PdAu3 (P-6m2) by EAM (force field) => C44 25.45 GPa, Poisson's ratio νH in the Hill approximation 0.411, longitudinal sound speed in the polycrystalline material 3.488 km/s, transverse acoustic velocity vT in polycrystalline form 1.355 km/s, Debye temperature from elastic constants 179.8 K
trigonal ZrTiWN₃ (P3m1, no. 156) by PET-OMat-S (machine-learned potential) => C44 173.4 GPa
trigonal Al₆N₅P (P3m1, no. 156) by PET-OMAD-S (machine-learned potential) => C44 82.65 GPa
tetragonal PtPdSi (I-4m2, no. 119) by PET-OMat-S (machine-learned potential) (remark: doubtful) => C44 43.09 GPa, Poisson's ratio νH in the Hill approximation 0.406, longitudinal sound speed in the polycrystalline material 4.334 km/s, transverse acoustic velocity vT in polycrystalline form 1.723 km/s, Debye temperature from elastic constants 232.2 K